Computed values

With r2SCAN meta-GGA, we obtain for an O atom (bonded to 1 In, 1 Ga and 2 Zn; 3.19 Å from the defect) at interstitial H (charge -1; as a hydroxyl; nearest metals In at 2.5 Å, Ga at 2.6 Å, Ga at 2.7 Å, In at 2.8 Å and Ga at 2.9 Å) in glassy InGaZnO4 (remark: not checked against measurements; a learned potential made the glass; metals trap two of the electrons, and in HSE06 such forms are almost never as stable as charge +1; without the cell's charged background, about 0.2 eV higher per unit of positive charge; with the core hole its sign may differ) an initial-state ΔBE(O 1s) vs. the O mean in the defect-free film of -0.11 eV and an O 1s binding energy shift without final-state effects, relative to the same atom in the absence of the defect of 0.07 eV.